Computed values

compound & case & theory & remark & result \\
\hline
interstitial H near the interface of SiO2 on Si(111) & 0.8 Å into the Si from interface 1, bonded to 2 Si at charge +1, bonded to 1 Si at charge -1 & HSE06 & one site in one model; a metastable level; its depth differs with its charge; this method missed its lab check & E$_t$ − E$_v$ (0/-1), Si 0.79 eV; energy from the 0/-1 defect level up to the conduction band minimum of silicon 0.33 eV; (0/-1) charge transition level above the VBM of amorphous SiO$_2$ 4.29 eV; (0/-1) charge transition level below the CBM of amorphous SiO$_2$ 3.18 eV \\
an O vacancy near the interface of HfO2/SiO2 on Si(001) (model 2) & 2.0 Å into the amorphous HfO2 from interface 3, the second interface of SiO2 with HfO2, at a site bonded to 3 Hf & HSE06 & one site in one model; one charge is only metastable; the glass itself may hold the carrier; the defect moves or rebonds away from this site; a lower structure may be missing; this method missed its lab check & E$_t$ − E$_v$ (+2/0), Si 1.83 eV; energy from the +2/0 defect level up to the conduction band minimum of silicon -0.71 eV; (+2/0) charge transition level above the VBM of amorphous HfO$_2$ 4.72 eV; (+2/0) charge transition level below the CBM of amorphous HfO$_2$ 0.83 eV; (+2/0) charge transition level above the VBM of amorphous SiO$_2$ 5.42 eV; (+2/0) charge transition level below the CBM of amorphous SiO$_2$ 2.05 eV \\